Simulation summary

Formula, Symmetry, Method, Bulk modulus [GPa]
orthorhombic HfNbC, Pmn2₁, r2SCAN meta-GGA, 208
monoclinic MnAl₂VSe₅, Pm, r2SCAN meta-GGA, 28
tetragonal Ac₂CoN₂, I4/mmm, GGA-PBEsol, 111
TlInSiF6, Fm-3m, r²SCAN+rVV10, 28